added oxygen atom in amorphous NbN, mean across supercells; r2SCAN meta-GGA (remark: not checked against measurements; a most stable site has a host atom moved to another place, and a lower one may have been missed; a cell of the glass isn't fully settled; a learned potential made the glass); zero-point correction to the solution energy at the most stable site (from triplet O2 gas): 0.03 eV